Computed values

r2SCAN predicts that FeCoPt [P6_3/mmc] has an interband part of Im ε(ω) at a photon energy of 3 eV of 17 and an interband part of Im ε(ω) at a photon energy of 5 eV of 6.6.